Formula & Symmetry & System & Theory & γ_(201) (most stable termination, B-rich limit) [J/m²] \\
\hline
Ta3B2 & P4/mbm & face: (2 0 1), rich: B & r²SCAN & 3.26 \\